crystal; case; theory; remark; film thickness from the topmost atom of the uncoated substrate to the topmost atom of the monolayer, ignoring hydrogen [Å]
bare (111)-oriented rhodium surface; ordered monolayer of the carboxylic acid C7HF5O2 (R-COOH → RCOO* + ½ H2, R = pentafluorophenyl), Γ = 2.68 molecules nm⁻², 1/cell; rev-vdW-DF2; this kind of calculation missed its lab check; 8.4
bare Cu(110); ordered monolayer of the carboxylic acid C7H6O2 (R-COOH → RCOO* + ½ H2, R = phenyl), 3.72 molecules per nm², 1 per cell; rev-vdW-DF2; this kind of calculation missed its lab check; 6.4
bare (111)-oriented gold surface; ordered monolayer of the phosphonic acid C4H11O3P (R-PO(OH)2 → RPO3* + H2, R = butyl), Γ = 3.92 molecules nm⁻², 2/cell; rev-vdW-DF2; "this kind of calculation missed its lab check; without the herringbone reconstruction"; 6.7
bare (111)-oriented platinum surface; ordered monolayer of the phosphonic acid C11H26NO3P (R-PO(OH)2 → RPO3H* + ½ H2, R = 11-aminoundecyl), Γ = 3.75 molecules nm⁻², 1/cell; rev-vdW-DF2; this kind of calculation missed its lab check; 12.7
bare Mo(110); ordered monolayer of the carboxylic acid C7H5F9O2 (R-COOH → RCOO* + ½ H2, R = 1H,1H,2H,2H-perfluorohexyl), 2.86 molecules per nm², 1 per cell; rev-vdW-DF2; "this kind of calculation missed its lab check; a carboxylate has bent over, and binds through its carbon too"; 8.3
clean hexagonal La2O3(0001); ordered monolayer of the amine C6H7N (R-NH2 → RNH2*, R = phenyl), Γ = 2.99 molecules nm⁻², 2/cell; rev-vdW-DF2; this kind of calculation missed its lab check; 4.4
clean (001) surface of monoclinic WO3; ordered monolayer of the phosphonic acid C11H26NO3P (R-PO(OH)2 → RPO3H* + H*, R = 11-aminoundecyl, H* on a surface anion), Γ = 1.84 molecules nm⁻², 1/cell; rev-vdW-DF2; "this kind of calculation missed its lab check; protons moved, so the layer isn't quite the equation's product"; 6.3
unmodified RuAl (110) surface; ordered monolayer of the alkyne C12H5F17 (R-C≡CH → RCC* + ½ H2, R = 1H,1H,2H,2H-perfluorodecyl), Γ = 2.66 molecules nm⁻², 1/cell; rev-vdW-DF2; "this kind of calculation missed its lab check; r2SCAN+rVV10's magnetism here may be an artefact"; 11.1
unpassivated (10-10) face of wurtzite ZnO; ordered monolayer of the phosphonic acid C12H11O3P (R-PO(OH)2 → RPO3H* + H*, R = biphenyl-4-yl, H* on a surface anion), Γ = 2.39 molecules nm⁻², 2/cell; rev-vdW-DF2; "this kind of calculation missed its lab check; protons moved, so the layer isn't quite the equation's product"; 8.4
bare (111)-oriented iridium surface; ordered monolayer of the alkyne C20H38 (R-C≡CH → RCC* + ½ H2, R = octadecyl), Γ = 5.24 molecules nm⁻², 1/cell; rev-vdW-DF2; this kind of calculation missed its lab check; 25.0
bare monoclinic HfO2(001); ordered monolayer of the carboxylic acid C13H10O2 (R-COOH → RCOO* + H*, R = biphenyl-4-yl, H* on a surface anion), 2.53 molecules per nm², 2 per cell; rev-vdW-DF2; "this kind of calculation missed its lab check; includes a rearrangement of the surface"; 7.6
hydroxylated m-ZrO2(-111), 4.5 bridging OH groups per nm²; ordered monolayer of the aminosilane C12H29NSi (O-H* + R-SiMe2(NMe2) → O-SiMe2R* + HNMe2, R = octyl), Γ = 2.25 molecules nm⁻², 1/cell; rev-vdW-DF2; "this kind of calculation missed its lab check; includes a rearrangement of the surface"; 6.6
bare (110)-oriented tantalum surface; ordered monolayer of the phosphonic acid C12H11O3P (R-PO(OH)2 → RPO3H* + ½ H2, R = biphenyl-4-yl), Γ = 5.21 molecules nm⁻², 2/cell; rev-vdW-DF2; "this kind of calculation missed its lab check; a proton has passed between the heads, so the equation gives their average form"; 11.9
bare Ni(111); ordered monolayer of the carboxylic acid C9H18O2 (R-COOH → RCOO* + ½ H2, R = octyl), 5.5 molecules per nm², 2 per cell; rev-vdW-DF2; this kind of calculation missed its lab check; 12.1
unmodified TiN (100) surface; ordered monolayer of the phosphonic acid C11H26NO3P (R-PO(OH)2 → RPO3H* + ½ H2, R = 11-aminoundecyl), Γ = 3.74 molecules nm⁻², 1/cell; rev-vdW-DF2; this kind of calculation missed its lab check; 12.7
bare (110)-oriented tungsten surface; ordered monolayer of the phosphonic acid C11H23O3P (R-PO(OH)2 → RPO3H* + ½ H2, R = undec-10-enyl), Γ = 3.54 molecules nm⁻², 1/cell; rev-vdW-DF2; this kind of calculation missed its lab check; 11.9
bare TiC(100); ordered monolayer of the carboxylic acid C13H26O2 (R-COOH → RCOO* + ½ H2, R = dodecyl), 4.29 molecules per nm², 2 per cell; rev-vdW-DF2; this kind of calculation missed its lab check; 14.6
unmodified AlN (10-10) surface; ordered monolayer of the sulfonic acid C6H6O3S (R-SO3H → RSO3* + H*, R = phenyl, H* on a surface anion), Γ = 3.24 molecules nm⁻², 1/cell; rev-vdW-DF2; this kind of calculation missed its lab check; 6.0
unmodified NiAl (110) surface; ordered monolayer of the phosphonic acid C11H26NO3P (R-PO(OH)2 → RPO3H* + ½ H2, R = 11-aminoundecyl), Γ = 3.46 molecules nm⁻², 2/cell; rev-vdW-DF2; this kind of calculation missed its lab check; 13.3
unmodified MgO (100) surface; ordered monolayer of the alcohol C4H10O (R-OH → RO* + H*, R = butyl, H* on a surface anion), Γ = 4.55 molecules nm⁻², 2/cell; rev-vdW-DF2; "this kind of calculation missed its lab check; protons moved, so the layer isn't quite the equation's product"; 6.1
bare Nb(110); ordered monolayer of the carboxylic acid C5H10O2 (R-COOH → RCOO* + ½ H2, R = butyl), 4.34 molecules per nm², 1 per cell; rev-vdW-DF2; "this kind of calculation missed its lab check; a carboxylate has bent over, and binds through its carbon too"; 5.8
bare (111)-oriented palladium surface; ordered monolayer of the thiol C12H26S (R-SH → RS* + ½ H2, R = dodecyl), Γ = 5.09 molecules nm⁻², 1/cell; rev-vdW-DF2; "this kind of calculation missed its lab check; r2SCAN+rVV10's magnetism here may be an artefact"; 15.2
bare rutile GeO2(110); ordered monolayer of the carboxylic acid C9H18O2 (R-COOH → RCOO* + H*, R = octyl, H* on a surface anion), 3.74 molecules per nm², 2 per cell; rev-vdW-DF2; "this kind of calculation missed its lab check; sensitive to the slab's thickness"; 8.2
bare rutile SnO2(110); ordered monolayer of the thiol C6H5F9S (R-SH → RS* + H*, R = 1H,1H,2H,2H-perfluorohexyl, H* on a surface anion), 2.33 molecules per nm², 1 per cell; rev-vdW-DF2; "this kind of calculation missed its lab check; sensitive to the slab's thickness"; 6.1
4H-SiC(0001) surface with 1 ML OH (one per outermost Si atom); ordered monolayer of the silanetriol C11H26O4Si (O-H* + R-Si(OH)3 → O-Si(OH)2R* + H2O, R = 11-hydroxyundecyl), Γ = 3.49 molecules nm⁻², 2/cell; rev-vdW-DF2; "this kind of calculation missed its lab check; on the hexagonally stacked one of this polytype's two terraces; the silanes aren't cross-linked"; 11.9
bare (0001)-oriented ruthenium surface; ordered monolayer of the carboxylic acid C8H8O2 (R-COOH → RCOO* + ½ H2, R = benzyl), Γ = 3.97 molecules nm⁻², 2/cell; rev-vdW-DF2; this kind of calculation missed its lab check; 7.0